Q: What does ωB97M-V//ωB97X-D3(BJ) give for the ionizing electron–SiCl₃(NH₃) collision in the gas phase that yields the SiCl₃ cation, a neutral NH₃ fragment and 2 free electrons (remark: not checked against measurements)?
A: The thermochemical reaction threshold ΔE(0 K) is 8.09 eV.

Task: estimate the rev-vdW-DF2 result for the W_Al defect 4.2 Å beneath the Al/Ni-terminated (110) surface of NiAl.
Answer: perpendicular height of tungsten measured from the outermost atoms of the clean surface -4.12 Å, Δr(W) relative to the lattice site 0.05 Å, distance from the tungsten atom to its nearest nickel neighbor 2.48 Å, distance from the tungsten atom to its nearest aluminum neighbor 2.89 Å, net charge on tungsten (Bader partitioning) 0.32 e and largest shift in a host atom's position 0.07 Å